Simulation summary

compound & system & theory & remark & result \\
\hline
intermediate species in Al–O bond rupture via F⁻ attack on AlF$_{2}$(H$_{2}$O)-OAl(OH)$_{2}$(H$_{2}$O) (a molecular model of Al$_{2}$O$_{3}$) in aqueous medium & 3 further explicit waters, etchant at 1 mol/L, a path on which the metal first binds the new group; at this point: with the bond whole and a new group other than water on the metal & B3LYP-D4/C-PCM & - & Al–O distance to the leaving group 1.942 Å \\
amorphous mixed oxide of indium, gallium and zinc in the atomic proportions 3:1:1 & O atom (bonded to 3 In; 2.37 Å from the defect) at interstitial H (charge +1; as a hydroxyl; nearest metals In at 2.5 Å, In at 2.8 Å, In at 2.9 Å, In at 3.1 Å and In at 3.1 Å) & HSE06 on r2SCAN geometries & such values missed their lab check; a learned potential made the glass & ¹⁷O quadrupole coupling C_Q (eQV_zz/h) 6.34 MHz \\
free-standing (101) slab of polar orthorhombic (Pca21) ZrO$_{2}$ with 8 cation layers & P$_{s}$ along c, 1 × (Cl⁻ on the + face, H⁺ on the − face) adsorbed per cell of area 37 Å² & HSE06 on r2SCAN+rVV10 geometries & this method missed its lab check; sensitive to the arrangement of H; the k-mesh can miss a band edge & E$_{vac}$ − E$_{VBM}$(bulk) at the positive polar surface 8.02 eV; ionization energy (IE) from the bulk VBM at the face with negative polarization charge 6.78 eV \\
hydrogen-occupied oxygen vacancy (one H) in a-In-Ga-Zn-O, metal atomic ratio In:Ga:Zn = 1:1:2 & H attached to Zn (1.66 Å) and a second Zn (1.78 Å), 2.54 Å from the closest O, charge state q = -1 & r²SCAN & a learned potential made the glass; this method's wavenumbers just missed their lab check & highest-frequency H vibrational mode (harmonic) 1413 cm-1; H Bader charge -0.44 e \\